Relaxed structures from a DFT study of MoOCl4 adsorbed on Mo(321) precovered with 7.2 CO per nm²

They can include metastable forms and reference structures, such as a clean host or a free molecule. Learned potentials proposed many of the starting structures, and made any amorphous part.

A slab (C8Cl4Mo67O9), relaxed in rev-vdW-DF2 with the first 30 atoms held:
88
Lattice="9.9571 0 0 -1.9914 11.1768 0 0 0 25" pbc="T T F"
Mo 0 0 6
Mo 7.966 1.863 6
Mo 5.974 3.726 6
Mo 3.983 5.588 6
Mo 1.991 7.451 6
Mo 0 9.314 6
Mo 2.987 0.532 6.841
Mo 0.996 2.395 6.841
Mo 8.961 4.258 6.841
Mo 6.97 6.121 6.841
Mo 4.978 7.983 6.841
Mo 2.987 9.846 6.841
Mo 5.974 1.065 7.683
Mo 3.983 2.927 7.683
Mo 1.991 4.79 7.683
Mo 0 6.653 7.683
Mo 7.966 8.516 7.683
Mo 5.974 10.379 7.683
Mo 8.961 1.597 8.525
Mo 6.97 3.46 8.525
Mo 4.978 5.322 8.525
Mo 2.987 7.185 8.525
Mo 0.996 9.048 8.525
Mo -0.996 10.911 8.525
Mo 3.983 0.266 9.366
Mo 1.991 2.129 9.366
Mo 0 3.992 9.366
Mo 7.966 5.854 9.366
Mo 5.974 7.717 9.366
Mo 3.983 9.58 9.366
Mo 6.947 0.814 10.163
Mo 4.976 2.665 10.242
Mo 3.008 4.505 10.196
Mo 1.012 6.377 10.185
Mo -0.98 8.244 10.192
Mo 6.982 10.107 10.197
Mo 0.041 1.306 11.013
Mo 7.988 3.205 11.059
Mo 6.008 5.034 11.082
Mo 4.024 6.913 11.08
Mo 2.025 8.779 11.052
Mo 0.027 10.651 11.066
Mo 4.995 9.336 11.849
Mo 2.999 1.833 11.933
Mo 1.025 3.678 11.86
Mo -0.964 5.585 11.914
Mo 7 7.395 11.895
Mo 3.013 11.157 11.949
Mo 7.947 0.549 12.61
Mo 2.042 6.04 12.673
Mo 0.064 7.938 12.673
Mo 7.986 9.755 12.735
Mo 5.987 2.323 12.75
Mo 4.02 4.223 12.871
Mo 8.953 2.944 13.464
Mo 5.019 6.776 13.519
Mo 6.935 4.726 13.616
Mo 0.959 10.346 13.645
Mo 0.822 1.012 13.695
Mo 3.045 8.496 13.716
Mo 5.954 9.162 14.196
Mo 1.887 3.457 14.296
Mo 0.156 5.391 14.307
Mo 3.968 1.628 14.402
Mo 4.089 11.037 14.416
C 7.024 11.151 14.353
Mo 7.919 7.27 14.525
O 5.02 5.077 14.6
C 1.871 6.992 14.615
C -0.361 8.911 14.554
O 6.219 10.909 15.411
Mo 5.513 3.393 15.508
C 0.578 1.667 15.582
Cl 7.925 3.198 15.637
C 0.744 10.919 15.573
O 1.337 6.6 15.675
O -0.812 8.672 15.688
C 3.164 8.937 15.678
C 6.477 7.535 15.932
C 8.534 6.094 16.078
Cl 3.156 3.371 16.335
Cl 5.508 1.043 16.506
O 0.405 1.853 16.719
O 0.596 10.962 16.729
O 3.165 9.023 16.837
O 5.854 7.591 16.92
O 8.795 5.706 17.143
Cl 5.856 4.137 17.715

A slab (C8Cl4Mo67O9), relaxed in rev-vdW-DF2 with the first 30 atoms held:
88
Lattice="9.9571 0 0 -1.9914 11.1768 0 0 0 25" pbc="T T F"
Mo 0 0 6
Mo 7.966 1.863 6
Mo 5.974 3.726 6
Mo 3.983 5.588 6
Mo 1.991 7.451 6
Mo 0 9.314 6
Mo 2.987 0.532 6.841
Mo 0.996 2.395 6.841
Mo 8.961 4.258 6.841
Mo 6.97 6.121 6.841
Mo 4.978 7.983 6.841
Mo 2.987 9.846 6.841
Mo 5.974 1.065 7.683
Mo 3.983 2.927 7.683
Mo 1.991 4.79 7.683
Mo 0 6.653 7.683
Mo 7.966 8.516 7.683
Mo 5.974 10.379 7.683
Mo 8.961 1.597 8.525
Mo 6.97 3.46 8.525
Mo 4.978 5.322 8.525
Mo 2.987 7.185 8.525
Mo 0.996 9.048 8.525
Mo -0.996 10.911 8.525
Mo 3.983 0.266 9.366
Mo 1.991 2.129 9.366
Mo 0 3.992 9.366
Mo 7.966 5.854 9.366
Mo 5.974 7.717 9.366
Mo 3.983 9.58 9.366
Mo 6.942 0.81 10.151
Mo 4.97 2.66 10.226
Mo 3.005 4.506 10.203
Mo 1.011 6.372 10.199
Mo -0.975 8.251 10.197
Mo 6.985 10.111 10.184
Mo 0.028 1.338 11.005
Mo 7.995 3.199 11.046
Mo 2.034 8.767 11.034
Mo 6.008 5.029 11.069
Mo 4.025 6.909 11.088
Mo 0.037 10.662 11.082
Mo 5.007 9.335 11.849
Mo 3.004 1.858 11.935
Mo 1.016 3.669 11.899
Mo -0.964 5.586 11.917
Mo 7 7.424 11.871
Mo 2.985 11.137 11.949
Mo 7.953 0.556 12.595
Mo 5.974 2.299 12.715
Mo 2.043 6.014 12.698
Mo 0.078 8 12.67
Mo 7.984 9.803 12.725
Mo 4.038 4.206 12.842
Mo 6.98 4.739 13.528
Mo 5.03 6.743 13.506
Mo 8.881 2.929 13.587
Mo 0.944 10.327 13.606
Mo 0.882 1.006 13.686
Mo 3.066 8.496 13.676
Mo 5.988 9.17 14.211
Mo 0.134 5.444 14.339
C 9.004 0.115 14.367
Mo 3.987 1.632 14.398
Mo 1.749 3.415 14.44
Mo 4.077 11.02 14.401
Mo 7.976 7.331 14.455
O 5.145 5.005 14.576
C 1.796 7.084 14.584
C -0.498 8.754 14.717
O 6.279 10.907 15.417
Mo 5.717 3.308 15.471
O 0.136 9.48 15.496
C 3.473 8.791 15.635
C 1.311 0.936 15.662
O 1.301 6.722 15.672
Cl 8.047 2.685 15.856
C 8.459 6.157 16.056
C 7.041 8.041 16.113
Cl 3.409 3.369 16.223
C 0.767 3.817 16.178
Cl 5.321 0.881 16.489
O 1.383 0.783 16.812
O 3.591 8.794 16.794
O 8.57 5.779 17.152
O 6.661 8.308 17.18
O 0.49 3.849 17.303
Cl 5.982 4.103 17.67

A slab (C8Cl4Mo67O9), relaxed in rev-vdW-DF2 with the first 30 atoms held:
88
Lattice="9.9571 0 0 -1.9914 11.1768 0 0 0 25" pbc="T T F"
Mo 0 0 6
Mo 7.966 1.863 6
Mo 5.974 3.726 6
Mo 3.983 5.588 6
Mo 1.991 7.451 6
Mo 0 9.314 6
Mo 2.987 0.532 6.841
Mo 0.996 2.395 6.841
Mo 8.961 4.258 6.841
Mo 6.97 6.121 6.841
Mo 4.978 7.983 6.841
Mo 2.987 9.846 6.841
Mo 5.974 1.065 7.683
Mo 3.983 2.927 7.683
Mo 1.991 4.79 7.683
Mo 0 6.653 7.683
Mo 7.966 8.516 7.683
Mo 5.974 10.379 7.683
Mo 8.961 1.597 8.525
Mo 6.97 3.46 8.525
Mo 4.978 5.322 8.525
Mo 2.987 7.185 8.525
Mo 0.996 9.048 8.525
Mo -0.996 10.911 8.525
Mo 3.983 0.266 9.366
Mo 1.991 2.129 9.366
Mo 0 3.992 9.366
Mo 7.966 5.854 9.366
Mo 5.974 7.717 9.366
Mo 3.983 9.58 9.366
Mo 6.947 0.817 10.158
Mo 4.977 2.668 10.248
Mo 3.005 4.508 10.199
Mo 1.015 6.378 10.181
Mo -0.98 8.246 10.19
Mo 6.977 10.108 10.195
Mo 0.04 1.309 11.01
Mo 7.987 3.204 11.064
Mo 6.003 5.036 11.079
Mo 4.018 6.911 11.078
Mo 2.023 8.777 11.062
Mo 0.028 10.655 11.072
Mo 4.997 9.338 11.831
Mo 3.005 1.831 11.933
Mo 1.027 3.684 11.861
Mo -0.963 5.58 11.896
Mo 6.984 7.405 11.892
Mo 3.02 11.157 11.948
Mo 7.951 0.534 12.61
Mo 2.028 6.048 12.688
Mo 0.049 7.94 12.655
Mo 8.015 9.782 12.73
Mo 5.989 2.331 12.757
Mo 4.017 4.224 12.869
Mo 8.962 2.954 13.456
Mo 5.011 6.774 13.497
Mo 6.94 4.748 13.61
Mo 0.828 1.034 13.695
Mo 3.026 8.503 13.699
Mo 0.955 10.335 13.664
Mo 1.905 3.462 14.302
Mo 0.145 5.407 14.31
Mo 5.994 9.1 14.29
C 7.024 11.135 14.335
Mo 3.983 1.627 14.4
Mo 8.053 7.285 14.421
Mo 4.105 11.007 14.408
C -0.45 9.023 14.529
O 5.052 5.102 14.612
C 1.858 6.99 14.633
O 6.223 10.916 15.406
Mo 5.489 3.409 15.517
C 0.539 1.691 15.574
Cl 7.915 3.297 15.611
C 0.729 10.964 15.578
O 1.293 6.642 15.692
O -0.895 8.722 15.667
C 3.025 8.988 15.659
C 5.889 7.842 15.899
C 8.322 6.205 16.119
Cl 3.137 3.419 16.357
Cl 5.513 1.041 16.477
O 0.351 1.876 16.709
O 0.566 11.023 16.731
O 2.976 9.07 16.817
O 5.656 7.343 16.926
O 8.529 5.855 17.204
Cl 5.845 4.027 17.759

A slab (C8Cl4Mo67O9), relaxed in rev-vdW-DF2 with the first 30 atoms held:
88
Lattice="9.9571 0 0 -1.9914 11.1768 0 0 0 25" pbc="T T F"
Mo 0 0 6
Mo 7.966 1.863 6
Mo 5.974 3.726 6
Mo 3.983 5.588 6
Mo 1.991 7.451 6
Mo 0 9.314 6
Mo 2.987 0.532 6.841
Mo 0.996 2.395 6.841
Mo 8.961 4.258 6.841
Mo 6.97 6.121 6.841
Mo 4.978 7.983 6.841
Mo 2.987 9.846 6.841
Mo 5.974 1.065 7.683
Mo 3.983 2.927 7.683
Mo 1.991 4.79 7.683
Mo 0 6.653 7.683
Mo 7.966 8.516 7.683
Mo 5.974 10.379 7.683
Mo 8.961 1.597 8.525
Mo 6.97 3.46 8.525
Mo 4.978 5.322 8.525
Mo 2.987 7.185 8.525
Mo 0.996 9.048 8.525
Mo -0.996 10.911 8.525
Mo 3.983 0.266 9.366
Mo 1.991 2.129 9.366
Mo 0 3.992 9.366
Mo 7.966 5.854 9.366
Mo 5.974 7.717 9.366
Mo 3.983 9.58 9.366
Mo 6.952 0.813 10.16
Mo 4.973 2.663 10.237
Mo 3.008 4.509 10.191
Mo 1.013 6.38 10.19
Mo -0.98 8.245 10.196
Mo 6.981 10.103 10.193
Mo 0.045 1.305 11.035
Mo 0.031 10.637 11.046
Mo 7.985 3.205 11.055
Mo 5.993 5.039 11.083
Mo 4.02 6.917 11.088
Mo 2.023 8.774 11.059
Mo 3.013 1.857 11.923
Mo 1.021 3.687 11.861
Mo -0.972 5.583 11.916
Mo 6.996 7.4 11.91
Mo 4.988 9.334 11.852
Mo 3.005 11.154 11.947
Mo 7.92 0.545 12.602
Mo 5.984 2.329 12.738
Mo 2.031 6.012 12.686
Mo 0.051 7.942 12.679
Mo 7.967 9.768 12.722
Mo 4.058 4.235 12.851
Mo 8.922 2.894 13.457
Mo 5.019 6.798 13.538
Mo 0.841 0.996 13.574
Mo 6.972 4.726 13.641
Mo 0.936 10.371 13.628
Mo 3.04 8.489 13.718
Mo 5.959 9.197 14.208
Mo 0.09 5.372 14.311
C 9.051 0.131 14.39
Mo 3.97 1.656 14.395
Mo 1.72 3.322 14.361
Mo 4.072 11.03 14.403
Mo 7.919 7.297 14.549
O 5.018 5.087 14.585
C 1.868 6.937 14.618
C -0.324 8.892 14.567
O 6.268 10.961 15.408
Mo 5.507 3.401 15.489
C 0.621 11.014 15.519
Cl 7.9 3.28 15.624
O 1.35 6.544 15.68
O -0.773 8.673 15.704
C 3.059 8.948 15.68
C 0.68 2.376 15.838
C 6.479 7.588 15.951
C 8.524 6.131 16.116
Cl 3.21 3.381 16.285
Cl 5.492 1.036 16.492
O 0.406 11.098 16.663
O 0.268 1.935 16.833
O 3.017 9.048 16.836
O 5.842 7.673 16.929
O 8.777 5.754 17.186
Cl 5.844 4.144 17.708

A slab (C8Cl4Mo67O9), relaxed in rev-vdW-DF2 with the first 30 atoms held:
88
Lattice="9.9571 0 0 -1.9914 11.1768 0 0 0 25" pbc="T T F"
Mo 0 0 6
Mo 7.966 1.863 6
Mo 5.974 3.726 6
Mo 3.983 5.588 6
Mo 1.991 7.451 6
Mo 0 9.314 6
Mo 2.987 0.532 6.841
Mo 0.996 2.395 6.841
Mo 8.961 4.258 6.841
Mo 6.97 6.121 6.841
Mo 4.978 7.983 6.841
Mo 2.987 9.846 6.841
Mo 5.974 1.065 7.683
Mo 3.983 2.927 7.683
Mo 1.991 4.79 7.683
Mo 0 6.653 7.683
Mo 7.966 8.516 7.683
Mo 5.974 10.379 7.683
Mo 8.961 1.597 8.525
Mo 6.97 3.46 8.525
Mo 4.978 5.322 8.525
Mo 2.987 7.185 8.525
Mo 0.996 9.048 8.525
Mo -0.996 10.911 8.525
Mo 3.983 0.266 9.366
Mo 1.991 2.129 9.366
Mo 0 3.992 9.366
Mo 7.966 5.854 9.366
Mo 5.974 7.717 9.366
Mo 3.983 9.58 9.366
Mo 6.969 0.812 10.172
Mo 4.974 2.676 10.226
Mo 3.003 4.497 10.191
Mo 1.012 6.368 10.193
Mo -0.97 8.236 10.198
Mo 6.967 10.128 10.185
Mo 0.03 10.644 10.997
Mo 0.021 1.342 11.099
Mo 8.007 3.196 11.077
Mo 5.995 5.032 11.077
Mo 4.025 6.893 11.051
Mo 2.05 8.772 11.07
Mo 5.028 9.333 11.849
Mo 2.991 1.839 11.914
Mo -0.968 5.559 11.899
Mo 6.988 7.459 11.896
Mo 3.001 11.172 11.88
Mo 1.007 3.719 11.953
Mo 7.957 0.535 12.718
Mo 6.016 2.338 12.706
Mo 2.092 6.019 12.677
Mo 0.039 7.904 12.661
Mo 8.048 9.819 12.674
Mo 4.042 4.216 12.879
Mo 7.03 4.782 13.542
Mo 5.055 6.768 13.484
Mo 3.033 8.468 13.52
Mo 0.923 1.035 13.573
Mo 0.959 10.294 13.622
Mo 8.82 2.969 13.775
Mo 3.884 10.884 14.244
Mo 4.014 1.701 14.327
Mo 8.005 7.388 14.303
Mo -0.003 5.453 14.427
Mo 5.855 9.291 14.417
C 7.182 11.152 14.416
Mo 1.855 3.367 14.516
C 1.747 7.039 14.527
C -0.652 9.189 14.464
O 3.938 3.709 14.89
Mo 5.934 3.28 15.442
Cl 5.973 5.771 15.588
O -1.093 8.805 15.602
C 1.439 10.066 15.569
O 6.882 10.719 15.591
O 1.28 6.883 15.658
C 1.588 1.783 15.778
C 4.68 8.552 15.919
Cl 8.231 2.678 16.142
C -1.02 5.793 16.165
Cl 5.47 0.947 16.288
C 1.333 4.218 16.3
O 1.435 1.11 16.723
O 1.533 9.829 16.7
O 4.094 8.195 16.859
O 8.557 5.962 17.244
O 1.283 4.452 17.433
Cl 5.362 3.623 17.718

A slab (C8Mo66O8), relaxed in rev-vdW-DF2 with the first 30 atoms held:
82
Lattice="9.9571 0 0 -1.9914 11.1768 0 0 0 25" pbc="T T F"
Mo 0 0 6
Mo 7.966 1.863 6
Mo 5.974 3.726 6
Mo 3.983 5.588 6
Mo 1.991 7.451 6
Mo 0 9.314 6
Mo 2.987 0.532 6.841
Mo 0.996 2.395 6.841
Mo 8.961 4.258 6.841
Mo 6.97 6.121 6.841
Mo 4.978 7.983 6.841
Mo 2.987 9.846 6.841
Mo 5.974 1.065 7.683
Mo 3.983 2.927 7.683
Mo 1.991 4.79 7.683
Mo 0 6.653 7.683
Mo 7.966 8.516 7.683
Mo 5.974 10.379 7.683
Mo 8.961 1.597 8.525
Mo 6.97 3.46 8.525
Mo 4.978 5.322 8.525
Mo 2.987 7.185 8.525
Mo 0.996 9.048 8.525
Mo -0.996 10.911 8.525
Mo 3.983 0.266 9.366
Mo 1.991 2.129 9.366
Mo 0 3.992 9.366
Mo 7.966 5.854 9.366
Mo 5.974 7.717 9.366
Mo 3.983 9.58 9.366
Mo 6.948 0.81 10.154
Mo 4.987 2.655 10.21
Mo 3.008 4.516 10.21
Mo 1.018 6.377 10.198
Mo -0.983 8.246 10.207
Mo 6.984 10.102 10.207
Mo 0.036 1.312 11.003
Mo 8.005 3.189 11.041
Mo 6.018 5.027 11.069
Mo 4.026 6.917 11.09
Mo 2.031 8.768 11.05
Mo 0.036 10.652 11.101
Mo 3.044 1.843 11.893
Mo 1.009 3.66 11.905
Mo -0.994 5.59 11.926
Mo 6.989 7.434 11.879
Mo 5.004 9.339 11.897
Mo 3.01 11.149 11.942
Mo 7.955 0.577 12.603
Mo 6.004 2.394 12.737
Mo 2.033 6.024 12.709
Mo 0.052 7.973 12.687
Mo 4.037 4.213 12.773
Mo 7.976 9.815 12.768
Mo 8.936 2.948 13.469
Mo 7.024 4.778 13.503
Mo 5.025 6.641 13.458
Mo 0.957 10.352 13.609
Mo 0.872 1.022 13.71
Mo 3.049 8.471 13.689
Mo 5.979 9.202 14.239
Mo 3.986 1.576 14.308
Mo 1.881 3.434 14.312
C 8.986 0.213 14.411
Mo 0.168 5.452 14.369
Mo 4.028 11.143 14.4
Mo 7.909 7.299 14.47
C 1.804 7.094 14.633
C -0.548 8.761 14.677
C 2.035 1.143 15.344
O 6.178 11.003 15.411
C 3.346 9.296 15.469
O 0.073 9.498 15.463
C 7.972 5.61 15.628
O 1.235 6.791 15.701
C 1.116 3.917 16.145
C 7.238 8.037 16.221
O 2.841 1.173 16.277
O 7.784 4.855 16.524
O 3.543 9.936 16.467
O 0.771 4.056 17.245
O 6.931 8.378 17.285
